Calculated properties

monoclinic gallium oxide, Ge_Ga–Oᵢ pair, charge +1, on the Ga site with 6 O at 1.94 to 2.08 Å and the O site with 3 Ga at 1.84 to 1.94 Å by r2SCAN → QTAIM charge of a single Ga atom 3.6 Å away from the defect centre 2.00 e
wurtzite gallium nitride, P_N–Fᵢ pair, charge -1, atom: Ga with 3 N at 1.94 Å and 1 P at 2.15 Å, 2.2 Å from the defect by r2SCAN → ground-state Bader charge of Ga 1.40 e, change in Ga Bader charge relative to the perfect crystal -0.21 e